Ge$_2$Pd$_2$S$_4$SeTe [Cm]
functional: DFT (LDA)
remark: doubtful: it includes the strain energy of another functional's geometry
energy of mixing from PdGeS2Se and PdGeS2Te in the C2/m structure: 1.946 meV/atom